hybrid DFT (HSE06) run on β-silicon nitride, P–H defect pair (P_Si–H_i), net spin 1 μB at charge +1 and 0 μB at charge 0 (remark: it has rearranged away from the named sites; one charge is never the lowest (negative U); such values missed their lab check) finished: structural relaxation energy of the q = +1 state from the atomic positions of the q = 0 state = 1.11 eV, Huang–Rhys factor S for relaxation in charge state +1 from the geometry of charge state 0 = 18, ħΩ (charge +1, +1/0 configuration coordinate) = 55 meV, structural relaxation energy of the q = 0 state from the atomic positions of the q = +1 state = 1.38 eV, Huang–Rhys factor S for relaxation in charge state 0 from the geometry of charge state +1 = 21, ħΩ (charge 0, +1/0 configuration coordinate) = 61 meV
hybrid DFT (HSE06) run on monoclinic hafnium oxide in P2_1/c, #14, Ru incorporated on the Hf sublattice (RuHf), net spin 0 μB at charge -2 and 1 μB at charge -3 (remark: a lower electronic state was found; one charge is never the lowest (negative U); such values missed their lab check) finished: structural relaxation energy of the q = -2 state from the atomic positions of the q = -3 state = 2.61 eV